MS0 predicts that neutral S on the W site (next to 6 Se) in MoWSSe2Te (space group P3m1, No. 156) (48-atom simulation cell) has a calculated energy gap between occupied and unoccupied states of 0.000 eV.
SevenNet-l3i5 (machine-learned potential) predicts that a Zr atom occupying an Y lattice site in Pt9Y2Sb (space group P4/mmm, No. 123) (1/4 substitution) has a ΔE_sub of -0.20 eV.
EV93 gives a neutral Al self-interstitial in WSnAl2O8 (space group Cm, No. 8) (36-atom simulation cell) a total magnetization of the cell of 1.001 μ_B and a maximum local spin moment of 0.426 μ_B.
r2SCAN+D3(BJ)-ATM+SOC predicts that neutral Sr on the Mg site in In7MgSr2 (space group P-4m2, No. 115) (supercell size: 40 atoms, reference: pure elements) (remark: doubtful: it includes the strain energy of another functional's geometry) has a ΔEf of 0.35 eV.
PBEsol gives the RuMo2TiN4 (11-20) surface (space group P-3m1, No. 164) (7.1 Å thin film) a work function φ of 4.14 eV.
RS-DDH predicts that Ba4SbBr5 (space group C2/m, No. 12) has a calculated widest DOS gap near the Fermi level EF of 3.065 eV and a calculated energy gap between occupied and unoccupied states of 3.065 eV.
HSE06 gives the InAg (10-10) surface (space group P6/mmm, No. 191) (18.1 Å thin film) a work function φ of 4.00 eV.
HSE06 gives the (010) surface of RaAg2SnS4 (space group I222) (7.2 Å film) a calculated smallest valence-to-conduction band gap at the same k-point of 2.806 eV.